{"compound": "AlBaHSn(11-20) surface", "space_group": "P3m1, no. 156", "system": "4.6 Å slab", "method": "vdW-DF-cx", "ionization potential [eV]": 3.8}
{"compound": "SeSi2", "space_group": "Cmcm, no. 63", "system": "2D form, 3-layer stack", "method": "mTASK", "electron affinity [eV]": 4.1}
{"compound": "Ag2Nb3(110) surface", "space_group": "I4/mmm, no. 139", "system": "4.7 Å slab", "method": "HISS", "work function [eV]": 4.3}
{"compound": "AlIn2Sr2", "space_group": "C2/m, no. 12", "method": "DFT (PBEsol)", "theoretical band gap [eV]": 0.0}
{"compound": "Co3Hf2Sc2(0001) surface", "space_group": "R-3m, no. 166", "system": "14.0 Å slab", "method": "WC", "work function [eV]": 2.6}
{"compound": "Au8Ge", "space_group": "I4/mmm, no. 139", "method": "DFT (PBEsol)", "remark": "doubtful", "density of states within about 0.2 eV of the Fermi level [states/eV per atom]": 0.323}
{"compound": "CaSb(10-10) surface", "space_group": "P6_3/mmc, no. 194", "system": "4.1 Å slab", "method": "HISS", "theoretical band gap [eV]": 0.0}
{"compound": "Cd2HgMgTe4(11-20) surface", "space_group": "P3m1, no. 156", "system": "6.9 Å slab", "method": "HSE06 hybrid DFT", "theoretical smallest direct gap [eV]": 2.429}
{"compound": "orthorhombic ClO4Tl", "method": "r2SCAN meta-GGA", "theoretical band gap [eV]": 5.4}
{"compound": "FeRuTe4", "space_group": "P2/m, no. 10", "method": "DFT-LDA", "theoretical gap between filled and empty levels [eV]": 0.000}
{"compound": "GeO2(001) surface", "space_group": "C2/m, no. 12", "system": "15.1 Å slab", "measured": "bulk GeO2 (rutile, P42/mnm): band gap = 4.68 eV", "method": "SOGGA", "theoretical smallest direct gap [eV]": 2.682}
{"compound": "As4La8S3Sb", "space_group": "R-3m, no. 166", "method": "MACE-MPA-0 (machine-learned potential)", "shear modulus (Hill average) [GPa]": 38.75, "Young's modulus (Hill average) [GPa]": 97.44, "elastic constant C11 [GPa]": 116.6, "elastic constant C12 [GPa]": 36.76, "elastic constant C13 [GPa]": 48.60, "elastic constant C33 [GPa]": 100.9}